DFT results

We ran rev-vdW-DF2 on the band of the symmetric C-H stretch of CH3 bonded to C (one mode per cell) at the reacting site after the step Si-H* + Si(nPr)Cl3 → Si-Si(nPr)Cl2* + HCl on H-saturated Si(100)-2×1 (two H per dimer, one on each Si) (in-plane cell area of 1.2 nm²) (remark: the product may have lower forms) and found that its mean length of the stretching bonds is 1.102 Å.

We ran DFT-PBEsol on the band of the Si-N stretch of NH bonded to two Si (mixed with the rock of NH2 bonded to Si; bend of NH bonded to two Si; one mode per cell) on a-Si3N4 with NH2 and NH surface densities of 4.3 and 4.3 nm⁻² (in-plane cell area of 1.2 nm²) (remark: one small patch, and a learned potential made the glass) and found that its mean length of the stretching bonds is 1.719 Å.

We ran DFT-PBEsol on the band of the antisymmetric C-H stretch of CH3 bonded to O (2 modes per cell) at the reacting site after the step O-H* + Hf(MeCp)2Me(OMe) → O-Hf(MeCp)2(OMe)* + CH4 on hydroxylated α-cristobalite SiO2(101) (single silanols, 4.9 OH/nm²) (in-plane cell area of 1.6 nm²) (remark: the product may have lower forms) and found that its mean length of the stretching bonds is 1.105 Å.

When the band of the Al-O stretch of OH bonded to two Al and Hf (mixed with the skeletal bend at Al bonded to six O; the higher in wavenumber of 2 such; one mode per cell) at the reacting site after the step O-H* + O-HfCl3* → (O)2HfCl2* + HCl (earlier: HfCl4 binds at O-H and loses Cl as HCl) on hydroxylated α-Al2O3(0001), with 15.3 bridging OH per nm² (1.4 nm² cell) is calculated with rev-vdW-DF2 (remark: the product may have lower forms), the mean length of the stretching bonds is 1.827 Å.